First-principles data

Formula  Symmetry  System  Functional  Remark  Formation enthalpy [eV]
La2MnNiO6  P21/c  neutral O interstitial, 40-atom cell, from the pure elements  DFT-HSE06  doubtful: the cells may differ in a second way, such as a distortion that only some of them made, so their differences needn't come from the stated change  2.29
Chevrel-phase NaMo6Se8  -  neutral vacancy on the selenium sublattice (next to 4 Mo), 30-atom cell, from the pure elements  DFT (LDA)  doubtful: it includes the strain energy of another functional's geometry  3.39
Ti2Ir2Au  P4/mbm, No. 127  neutral gold antisite on the iridium site, 30-atom cell, from the pure elements  SevenNet-l3i5 (machine-learned potential)  -  0.78
Ca4MgAg3  P4/mmm  neutral Ag-on-Mg antisite, 32-atom cell, from the pure elements  DFT-r2SCAN  -  -0.70
IrIn3  Cmcm, No. 63  neutral vacancy on the indium sublattice (3-fold site), 24-atom cell, In-rich  DFT-HSE06  doubtful: it includes the strain energy of another functional's geometry  1.70
HfNiAuAl  P-3m1, No. 164  neutral vacancy on the hafnium sublattice, 32-atom cell, from the pure elements  MS-PBEl  doubtful: it includes the strain energy of another functional's geometry  3.58
Ta4CoSi  I422, No. 97  neutral vacancy on the tantalum sublattice, 24-atom cell, from the pure elements  r2SCAN+SOC  -  4.06
SrCa2WN4  Pmn21  neutral Sr vacancy, 32-atom cell, from the pure elements  DFT-r2SCAN  -  6.33